DFT results

1. amorphous HfO2 with 6.7 OH per nm², F atom (bonded to Hf of the surface) of reacted ClF3 (split into ClF (with no bond to the surface) and 2 × F (on Hf)), coverage 0.84 per nm²: r2SCAN ΔSCF on r2SCAN+rVV10 geometries (remark: its lab check passed, but had no case like this; one small patch, and a learned potential made the glass; other products may be lower) EB(F 1s) (adsorbate-free surface E_vac = 0, calibrated to one experimental line) 688.22 eV
2. Ir(111) surface with a 1/4 ML (2×2) oxygen overlayer in fcc hollow sites, F atom (bonded to C; one of 3 alike) of intact adsorbed CF3COOH, θ = 0.98 nm⁻²: PBEsol ΔSCF on r2SCAN+rVV10 geometries (remark: its lab check passed, but had no case like this; at best metastable, as a reacted form is lower; a bond of the surface opens) F 1s binding energy (referenced to the Fermi level, calibrated to one measured line) 687.07 eV
3. clean TiN(100) surface, F atom (bonded to Ti of the surface; one of 2 alike) of reacted F2 (split into 2 × F (on Ti)), θ = 0.86 nm⁻²: PBEsol ΔSCF on r2SCAN+rVV10 geometries (remark: its lab check passed, but had no case like this; other products may be lower) F 1s binding energy (referenced to the Fermi level, calibrated to one measured line) 683.84 eV
4. Ru(0001) with one hcp-bound O atom per four top-layer Ru atoms (2×2 periodicity), F atom (bonded to B; one of 2 alike) of intact adsorbed BF3, θ = 0.99 nm⁻²: PBEsol ΔSCF on r2SCAN+rVV10 geometries (remark: its lab check passed, but had no case like this) F 1s binding energy (referenced to the Fermi level, calibrated to one measured line) 685.23 eV
5. amorphous InGaZnO4 with 6.9 OH groups/nm², F atom (in C5HF6O2; bonded to C; one of 6 alike) of reacted hexafluoroacetylacetone (enol) (split into C5HF6O2 (on Ga) and H (on O)), θ = 0.86 nm⁻²: r2SCAN ΔSCF on r2SCAN+rVV10 geometries (remark: its lab check passed, but had no case like this; one small patch, and a learned potential made the glass; the surface is metastable, as it has a lower form; other products may be lower) EB(F 1s) (adsorbate-free surface E_vac = 0, calibrated to one experimental line) 693.47 eV
6. pristine (010) facet of Pnma NiSi (smallest lattice constant b), F atom (bonded to W; F-W 1.83 Å; one of 2 alike) of intact adsorbed WF6, θ = 0.89 nm⁻²: PBEsol ΔSCF on r2SCAN+rVV10 geometries (remark: its lab check passed, but had no case like this; the thin slab distorts; the surface is metastable, as it has a lower form; partly dissociated, with a bond stretched by over 18%; at best metastable, as a reacted form is lower) F 1s binding energy (referenced to the Fermi level, calibrated to one measured line) 685.17 eV
7. fluorinated (0001)-oriented α-Al2O3 slab with 15.3 F atoms per nm² in bridging positions, surface F atom (bonded to N of the adsorbate; 1.5 Å above the adsorbate-free surface's top heavy atom) beside reacted NH (turned into FHN (with F from the slab, on Al)), θ = 0.73 nm⁻²: PBEsol ΔSCF on r2SCAN+rVV10 geometries (remark: its lab check passed, but had no case like this; other products may be lower) EB(F 1s) (adsorbate-free surface E_vac = 0, calibrated to one experimental line) 692.56 eV
8. clean RuAl(110) surface, F atom (bonded to W, and to Al of the surface; F-W 2.18 Å, F-surface Al 1.86 Å; one of 2 alike) of intact adsorbed WF6, θ = 1.00 nm⁻²: RPBE ΔSCF on r2SCAN+rVV10 geometries (remark: its lab check passed, but had no case like this; partly dissociated, with a bond stretched by over 18%; at best metastable, as a reacted form is lower) F 1s binding energy (referenced to the Fermi level, calibrated to one measured line) 684.49 eV
9. dehydrated amorphous SiO2 with strained, exposed Si sites and 1.4 free OH/nm², F atom (bonded to Si of the surface; F-surface Si 1.58 Å) of reacted NF3 (split into FNO (with O from the slab, with no bond to the surface) and 2 × F (on Si)), θ = 0.69 nm⁻²: r2SCAN ΔSCF on r2SCAN+rVV10 geometries (remark: its lab check passed, but had no case like this; one small patch, and a learned potential made the glass; the surface is metastable, as it has a lower form; other products may be lower) EB(F 1s) (adsorbate-free surface E_vac = 0, calibrated to one experimental line) 692.56 eV
10. clean AlN(10-10) surface, F atom (bonded to Al of the surface) of reacted SiF4 (split into F3Si (on Al and N) and F (on Al)), θ = 1.08 nm⁻²: HSE06 ΔSCF on r2SCAN+rVV10 geometries (remark: its lab check passed, but had no case like this; other products may be lower) EB(F 1s) (adsorbate-free surface E_vac = 0, calibrated to one experimental line) 689.86 eV
11. Si(100)(2×1) with 0.5 ML OH and 0.5 ML H paired on each dimer, with OH confined to one side of the row, F atom (in C4F5; bonded to C; F-C 1.36 Å) of reacted hexafluorobutadiene (split into C4F5 (on Si) and F (on Si)), θ = 0.85 nm⁻²: r2SCAN ΔSCF on r2SCAN+rVV10 geometries (remark: its lab check passed, but had no case like this; other products may be lower) EB(F 1s) (adsorbate-free surface E_vac = 0, calibrated to one experimental line) 691.75 eV
12. TiSi2(001) (Strukturbericht C54, clean surface), F atom (in F3S; bonded to S; F-S 1.73 Å) of reacted SF6 (split into F3S (on Si) and 3 × F (on Ti)), θ = 0.64 nm⁻²: r2SCAN ΔSCF on r2SCAN+rVV10 geometries (remark: its lab check passed, but had no case like this; the thin slab distorts; the surface is metastable, as it has a lower form; other products may be lower; a charge-transfer final state, so the main line may lie higher) F 1s binding energy (referenced to the Fermi level, calibrated to one measured line) 683.56 eV
13. β-Si3N4(0001) surface with 6.0 OH and 6.0 NH groups per nm², F atom (bonded to N of the surface; accepting an H bond from O) of reacted F2 (split into HF (with H from the slab, with no bond to the surface) and F (on N)), θ = 0.67 nm⁻²: HSE06 ΔSCF on r2SCAN+rVV10 geometries (remark: its lab check passed, but had no case like this; the surface is metastable, as it has a lower form; other products may be lower; less sure, as electrons probably drifted into a level that the hole pulls down) EB(F 1s) (adsorbate-free surface E_vac = 0, calibrated to one experimental line) 691.94 eV
14. Mo(110) with one threefold-site O atom per two top-layer Mo atoms (2×1 periodicity), F atom (bonded to C; one of 3 alike) of intact adsorbed CF3COOH, θ = 0.89 nm⁻²: PBEsol ΔSCF on r2SCAN+rVV10 geometries (remark: its lab check passed, but had no case like this; at best metastable, as a reacted form is lower) F 1s binding energy (referenced to the Fermi level, calibrated to one measured line) 688.15 eV
15. bare Rh(111) slab, F atom (bonded to 3 Rh of the surface) of adsorbed atomic F, θ = 1.01 nm⁻²: RPBE ΔSCF on r2SCAN+rVV10 geometries (remark: its lab check passed, but had no case like this) F 1s binding energy (referenced to the Fermi level, calibrated to one measured line) 682.77 eV
16. bare Cu(111) slab, F atom (bonded to C; F-C 1.35 Å; one of 2 alike) of intact adsorbed hexafluorobutadiene, θ = 1.14 nm⁻²: PBEsol ΔSCF on r2SCAN+rVV10 geometries (remark: its lab check passed, but had no case like this) F 1s binding energy (referenced to the Fermi level, calibrated to one measured line) 686.61 eV